wurtzite GaN, Ir substituting for Ga (IrGa), charge 0, spin 1, about Cs symmetry, nucleus: N with 3 Ga at 1.91 to 1.96 Å and 1 Ir at 2.04 Å, 2.04 Å from the atom with the most spin, mean of 2 alike by r2SCAN on HSE06 geometries (remark: in a test radical the isotropic part was over 25% off the all-electron value) → ¹⁴N Fermi contact hyperfine constant 10.5 MHz, dipolar hyperfine coupling T of ¹⁴N (A∥ = A_iso + 2T) 2.41 MHz
ordered Hf0.5Zr0.5O2 [Pc], vacancy-Sc pair (VO–ScHf), on the O site with 2 Hf + 2 Zr neighbours at a mean 2.19 Å, net spin 1 μB at charge -2 and 0 μB at charge -3, in a metastable form at charge -3 by HISS (remark: the pair isn't bound at some charges; such values missed their lab check) → vertical photoionization energy for electron emission from charge state -3 0.99 eV